## monoclinic TiCo2NiSi2 (P21/m), neutral carbon in an interstitial position (C_i), 24 atoms per supercell
AM05 results
DOS near E_F (about ±0.4 eV): 0.619 states/eV per atom

## orthorhombic Hf2Zr2CN (Cmmm), oxygen replacing nitrogen (ON), substitution level 1/4
PBEsol results
DOS near E_F (about ±0.4 eV): 0.528 states/eV per atom

## tetragonal Ba2Ir3AgSn4 (P-4m2), neutral barium vacancy defect (VBa), 30 atoms per supercell
r2SCAN results
DOS near E_F (about ±0.4 eV): 0.638 states/eV per atom

## monoclinic LiLa3Ti4O12 (Cm)
HSE06 results
DOS near E_F (about ±0.4 eV): 0.237 states/eV per atom

## CuAl2-type AgIn2, tungsten replacing indium (WIn), substitution level 1/16
r2SCAN results
DOS near E_F (about ±0.4 eV): 0.445 states/eV per atom

## rock-salt NbC (Fm-3m), In substituting for Nb, 1 in 16
TM results
DOS near E_F (about ±0.4 eV): 0.368 states/eV per atom

## trigonal Pd2In3 (P-3m1), yttrium replacing palladium (YPd), substitution level 1/18
mBEEF results
DOS near E_F (about ±0.4 eV): 0.295 states/eV per atom

## orthorhombic Y3MoC3 (Cmcm), neutral molybdenum vacancy defect (VMo), 28 atoms per supercell
LDA results
DOS near E_F (about ±0.4 eV): 0.396 states/eV per atom